DFT results

Calculations on Sc on Hf's site next to Ta on Hf's site in HfO2 (Pca21) (charge -1, spin 1/2, about C1 symmetry, nucleus: O with 1 Ta at 2.04 Å and 2 Hf at 2.11 to 2.14 Å, 2.04 Å from the atom with the most spin) with r²SCAN on HSE06 geometries (remark: the electron may be partly the host's own; in a test radical the isotropic part was over 25% off the all-electron value) yield an isotropic ¹⁷O hyperfine coupling a of -0.88 MHz and an axial ¹⁷O hyperfine coupling b (A∥ = a + 2b) of -3.99 MHz.
Calculations on a Ga-on-Zr substitution in baddeleyite (zirconia) (charge +1, spin 1, about C1 symmetry, nucleus: O with 1 Ga at 1.98 Å and 3 Zr at 2.24 to 2.41 Å, 2.86 Å from the atom with the most spin) with r²SCAN on HSE06 geometries (remark: a lower, rearranged state exists; in a test radical the isotropic part was over 25% off the all-electron value) yield an isotropic ¹⁷O hyperfine coupling a of -4.17 MHz and an axial ¹⁷O hyperfine coupling b (A∥ = a + 2b) of -4.84 MHz.
With DD-PBE0 on HSE06 geometries, we obtain for Ca on Al's site next to Y on Al's site in α-Al2O3 (R-3c) (charge 0, spin 1/2, about C1 symmetry, nucleus: O with 4 Al at 1.85 to 1.99 Å, 2.54 Å from the atom with the most spin) an isotropic ¹⁷O hyperfine coupling a of -7.79 MHz, an axial ¹⁷O hyperfine coupling b (A∥ = a + 2b) of -8.16 MHz, a quadrupole coupling eQVzz/h of ¹⁷O of 1.93 MHz and a net spin on the atom (in its Voronoi cell) of 0.043 electrons.
Calculations on C on O's site next to Ti on Hf's site in HfZrO4 (Pc) (polar orthorhombic phase, Hf and Zr in alternate (001) planes, charge -1, spin 1/2, on the O site with 2 Hf and 1 Zr at a mean 2.11 Å, about C1 symmetry, nucleus: O with 2 Hf at 2.04 to 2.15 Å and 1 Zr at 2.15 Å, 2.72 Å from the atom with the most spin) with r²SCAN on HSE06 geometries (remark: this charge is never the stable one; in a test radical the isotropic part was over 25% off the all-electron value) yield an isotropic ¹⁷O hyperfine coupling a of -20.0 MHz and an axial ¹⁷O hyperfine coupling b (A∥ = a + 2b) of -6.79 MHz.